First-principles data

amorphous HfO2 film surface with an areal OH density of 6.7/nm², reaction [C4H9S]* + Y(MeCp)3 → MeCp* + [C4H9S]Y(MeCp)2 (Y(MeCp)3 = tris(methylcyclopentadienyl)yttrium) at a full inhibitor layer of butanethiol (bound by BuSH + OH* → C4H9S* + H2O; 3.3 per nm²), less one molecule per cell,, simulation cell cross-section 1.19 nm² by ωB97M-V//r2SCAN+rVV10 (remark: not checked against measurements; from a constrained structure, not a true saddle; one patch of a glass that a learned potential made; the constraint may raise the top; the products lie above the transition state) => TS energy relative to separated reactants 0.73 eV